First-principles data

1. MeOH adsorbed on bare rutile SnO2(110), not dissociated, surface concentration 0.78E14 cm-2: r2SCAN+rVV10 shortest O(adsorbate)-Sn(surface) bond length 2.13 Å, minimum H···O distance of the O–H···O hydrogen bonds donated by the adsorbate 1.41 Å, maximum change in O–H bond length upon adsorption 0.129 Å, maximum change in C–O bond length upon adsorption 0.021 Å, maximum change in C–H bond length upon adsorption -0.007 Å